Computed values

α-Al2O3 (R-3c), Zn on Al's site next to Zr on Al's site, charge -1, spin 1/2, about C1 symmetry, nucleus: Al with 6 O at 1.81 to 2.00 Å, 3.29 Å from the atom with the most spin by PBEsol on HSE06 geometries → ²⁷Al quadrupolar coupling constant -4.02 MHz, ∫(ρ↑ − ρ↓) dV over the atom's Voronoi cell 0.007 electrons
layered hexagonal (held flat) GaN with Gd on 33.3% of the cation sites, clamped to the wurtzite phase's (0001) plane at -1% biaxial strain, one quasi-random Ga32Gd16N48 cell by PBEsol (remark: not checked against measurements) → total energy difference with respect to the wurtzite-phase film 365.3 meV per formula unit
silicon, Na–Au defect pair (Na_{i}–Au_{Si}), charge state -1, total spin 1/2, approximate point group C1 by PBEsol on HSE06 geometries → summed spin population Σρ(Au) 0.15 electrons, summed spin population Σρ(Na) 0.01 electrons, summed spin population Σρ(Si) 0.83 electrons
metathesis reaction Ti(CH3)Cl3 + AlH(CH3)2 → TiH(CH3)Cl2 + Al(CH3)2Cl in the gas phase by PBE0-D3(BJ)//ωB97X-D3(BJ) (remark: not checked against measurements) → heat of reaction ΔH at 298 K 20.8 kJ mol⁻¹
hydroxylated monoclinic ZrO2(-111), with 4.5 bridging OH per nm², C atom (in C6H18HfN3; bonded to 3 H and N; one of 6 alike) of the adsorbed product of the step O-H* + Hf(NMe2)4 → O-Hf(NMe2)3* + HNMe2, coverage 0.75 per nm² by r2SCAN ΔSCF on r2SCAN+rVV10 geometries (remark: not checked against measurements; the product may have lower forms) → C 1s CLS referenced to C bonded to 3 H and N in free Hf(NMe2)4, average of 8 like atoms -0.84 eV, initial-state C 1s binding energy shift vs. C bonded to 3 H and N in gas-phase Hf(NMe2)4, mean of 8 such atoms 0.33 eV, relaxation part of the C 1s core-level binding-energy shift relative to C with 3 H and N neighbors in isolated gas-phase tetrakis(dimethylamino)hafnium, averaged over 8 such atoms -1.17 eV
(100) surface of Si0.5Ge0.5 with each dimer capped by OH at silicon and H at germanium, the groups alternating sides along the row, C atom (in C8H25HfN4; bonded to 3 H and N; C-N 1.44 Å; one of 6 alike) of reacted Hf(NMe2)4 (turned into C8H25HfN4 (with H from the slab, on O)), coverage 0.82 × 10¹⁴ cm⁻² by r2SCAN on r2SCAN+rVV10 geometries (remark: one random arrangement of the alloy; other products may be lower) → ground-state QTAIM charge of C 0.47 e, net Bader charge of the core-ionized carbon atom, core-hole charge included -0.74 e, ΔN_Bader of the adsorbate (core-hole state minus ground state, overestimates charge transfer) 0.11, initial-state ΔBE(C 1s) range across like atoms (max − min) 0.21 eV
FeCl2 (10-14), reaction Fe(py)2* + 2 Cl* → Fe vacancy + FeCl2(py)2(g) (py = pyridine) at a top Fe atom (originally bonded to 5 Cl), lateral cell area of 1.50 nm² by r2SCAN+rVV10 (remark: not checked against measurements; includes a rearrangement of the surface; the vacancy's form may be peculiar to r2SCAN+rVV10) → desorption energy of the volatile etch product 1.57 eV
amorphous In-Ga-Zn-O (In:Ga:Zn = 2:1:2), O atom (bonded to 3 In and 1 Zn; 2.52 Å from the defect) at interstitial H (charge -1; as H on metal; nearest metals In at 1.8 Å, In at 2.2 Å, Ga at 2.7 Å, Zn at 2.8 Å and Ga at 2.9 Å) by r2SCAN (remark: such values missed their lab check; a learned potential made the glass; usually not the lowest form at this charge; the sign means little, as η is near 1) → C_Q (e²qQ/h) of ¹⁷O 1.70 MHz, EFG asymmetry parameter η 0.90
Lu2Au2In (P4/mbm), averaged over orientations, single crystal with fully diffuse surfaces by RPBE + a Boltzmann size-effect model (remark: not checked against measurements; its bulk resistivity comes from a calculation that missed its lab check; the phonons aren't converged; the lattice has imaginary phonons at 295 K in one or more functionals) → resistivity at 295 K for a film thickness of 5 nm 65.7 μΩ cm, resistivity at 295 K for a film thickness of 10 nm 54.8 μΩ cm, resistivity at 295 K for a film thickness of 20 nm 49.4 μΩ cm, resistivity at 295 K for a film thickness of 50 nm 46.3 μΩ cm
bare GaN(10-10), surface N atom (bonded to H and 3 Ga; level with the adsorbate-free surface's top heavy atom) beside reacted HCl (split into Cl (on Ga) and H (on N)), coverage 1.01 per nm² by HSE06 ΔSCF on r2SCAN+rVV10 geometries (remark: its lab check passed, but had no case like this; other products may be lower) → BE(N 1s) relative to E_vac of the surface prior to adsorption (single-line experimental calibration) 402.68 eV, N 1s binding energy shift relative to the substrate peak 0.90 eV
amorphous ternary oxide containing gallium and zinc in a mole ratio of 1 to 2, Ga atom (neighbours O at 1.83, 1.83 and 1.84 Å; nearest metal Zn at 2.91 Å; 1.91 Å from the defect) at an O vacancy (charge +1; the missing O was bonded to 3 Ga and 1 Zn; nearest metals Ga at 1.7 Å, Ga at 1.9 Å, Ga at 2.3 Å, Zn at 2.4 Å and Ga at 3.1 Å) by r2SCAN (remark: a learned potential made the glass; this form is never the stable one in HSE06) → site-projected s spin magnetisation (PAW sphere) 0.022 electrons, atomic p spin population (PAW sphere) 0.052 electrons, d-orbital spin population in the atom's PAW sphere 0.014 electrons
Si vacancy near the Si4O5N2/Si(001) interface, 0.6 Å into the Si from interface 2, at a site bonded to 2 O + 2 Si, Fermi level at the VBM of Si, against Si by HSE06 (remark: one site in one model; includes a wider rearrangement of the stack; its rebonding leaves an atom further out short of a bond; not checked against measurements) → E^f (q = +2) 3.62 eV